| formula | symmetry | system | theory | remark | result |
|---|---|---|---|---|---|
| W | Im-3m | randomly placed Ti atoms on W sites, 3.0 per 100 lattice sites | PBEsol | - | density of states at the Fermi level 0.42 states/(eV atom) |
| amorphous Ti45W30N25 | - | melt-quenched | r2SCAN on PBEsol geometries | its elements have begun to separate, so it may depend on the cell's size; a learned potential made the glass | density of states at the Fermi level 0.61 states/(eV atom) |
| YAl | #63 | random distribution of Al on the Y sublattice, 12% of Y sites, equivalent to 6.2 per 100 total lattice sites | PBEsol | even the perfect host changes shape in PBEsol, so it may not keep this structure; the lattice partly rebuilt itself on relaxing; a cell changed shape, which a film might not allow | density of states at the Fermi level 0.86 states/(eV atom) |
| titanium (Ti) | #194 | free-standing (0001) nanofilm (thickness 1.16 nm), 5-layer slab | PBEsol on rescaled r2SCAN geometries | functionals differ widely on its moments | density of states at the Fermi level 1.34 states/(eV atom) |
| cobalt monosilicide (CoSi) | #198 | free-standing (110) nanofilm (thickness 0.62 nm), Si-terminated 12-layer film, both faces cut 0.58 Å above the next Co/Si layer, one-sided ordered N adsorption of 3.7 atoms/nm² on the top | RPBE on rescaled r2SCAN geometries | functionals differ widely on its moments | density of states at the Fermi level (per atom of the conductor) 0.553 states/(eV atom) |
| nickel monosilicide (NiSi) | #62 | random distribution of Cl on the Si sublattice, 6% of Si sites, equivalent to 3.1 per 100 total lattice sites | r2SCAN on PBEsol geometries | - | density of states at the Fermi level 0.30 states/(eV atom) |
| Os₂Al₃ | #139 | free-standing (001) nanofilm (thickness 0.71 nm), 5 atomic layers, Al termination top and bottom, bulk-truncated d_12(Al–Os) = 1.26 Å | RPBE on rescaled r2SCAN geometries | - | density of states at the Fermi level 0.225 states/(eV atom) |
| amorphous Ti36Si24N40 | - | melt-quenched | r2SCAN on PBEsol geometries | not fully relaxed; a learned potential made the glass | density of states at the Fermi level 0.41 states/(eV atom) |
| palladium monosilicide (PdSi) | #62 | unsupported nanowire of diameter 0.73 nm with its axis along [100], made, 16-atom Pd₈Si₈ repeat unit | r2SCAN | partly reconstructed from the ideal cut | density of states at the Fermi level 0.521 states/(eV atom) |
| Ir | Fm-3m | randomly placed In atoms on Ir sites, 2.9 per 100 lattice sites | PBEsol | - | density of states at the Fermi level 0.89 states/(eV atom) |
| platinum dialuminide (PtAl₂) | #225 | unsupported nanowire of diameter 1.46 nm with its axis along [110], made, 41-atom Al₂₇Pt₁₄ repeat unit | PBEsol on rescaled r2SCAN geometries | - | density of states at the Fermi level 0.283 states/(eV atom) |
| ditantalum nitride (Ta₂N) | #164 | free-standing (0001) nanofilm (thickness 1.96 nm), 12 atomic layers, Ta termination top and bottom, bulk-truncated d_12(Ta–N) = 1.26 Å | r2SCAN | - | density of states at the Fermi level 0.404 states/(eV atom) |
| metallic rhodium (Rh) | #225 | random distribution of Mo on the Rh sublattice, 2.9 defects per 100 lattice sites | r2SCAN on PBEsol geometries | - | density of states at the Fermi level 1.1 states/(eV atom) |
| ruthenium aluminide (RuAl) | #221 | free-standing (111) nanofilm (thickness 1.12 nm), 13 atomic layers, Al-terminated on both sides, ordered F adlayer of 6.5 atoms/nm² on the top surface | PBEsol on rescaled r2SCAN geometries | - | density of states at the Fermi level (per atom of the conductor) 0.948 states/(eV atom) |
| Mo₇₂Si₁₈O₁₀ (amorphous) | - | formed by rapid cooling of the melt | r2SCAN on PBEsol geometries | a learned potential made the glass | density of states at the Fermi level 0.61 states/(eV atom) |
| dicobalt silicide (Co₂Si) | #62 | random vacancies on the Co sublattice, 18% Co-site defects, equivalent to 12.0 in every 100 lattice sites, spins initialized ferromagnetically | LDA on PBEsol geometries | any ferromagnetism of this host is weak, and may not be real; a cell changed shape, which a film might not allow | density of states at the Fermi level 0.91 states/(eV atom) |